First-principles data

Task: estimate the PBEsol, quasi-harmonic to first order result for TbB3O6 in C2/c.
Answer: mean linear thermal expansivity at 300 K calculated with the PBEsol functional 8.6 ppm/K, DFT-PBEsol average linear TEC in the range 300–1000 K 10.0 ppm/K, average Grüneisen parameter at 300 K (PBEsol) 1.19, PBEsol temperature derivative of pressure at constant volume at 300 K 2.96 MPa/K, axial thermal expansivity α<sub>a</sub> at T = 300 K using the PBEsol functional 1.9 ppm/K and PBEsol linear thermal expansion coefficient along the b axis at 300 K 9.6 ppm/K

Q: What does r2SCAN give for the (130) surface of SnFe<sub>9</sub> in No. 83?
A: The surface energy is 2.03 J m⁻².